Crystal  Case  Method  Remark  Result
reaction Ru(cymene)* → Ru* + cymene* on Ru(10-11)  cymene: p-cymene  optB88-vdW//rev-vdW-DF2  this method puts whole depositions too far uphill  reaction energy with each species adsorbed separately -0.16 eV
bare Mo(110)  reaction SiH3(NiPr2) → SiH2(NiPr2)* + H* (SiH3(NiPr2) = (diisopropylamino)silane) at a full inhibitor layer of aniline (bound by aniline → C6H6N* + ½ H2; 2.6 per nm²), 1.54 nm² cell  rev-vdW-DF2//r2SCAN+rVV10  not checked against measurements; a product has no bond to the surface, and might desorb; other bonds change too  E(adsorbed products) − E(separated reactants) -1.02 eV